1. ZnO (F-43m): AM05 calculated smallest direct gap 0.730 eV; vs measured: band gap 3.27 eV (zinc blende)
2. BaHI (P4/nmm), lattice parameters set to BaFI values: PBE+D3(BJ) calculated smallest direct gap 3.171 eV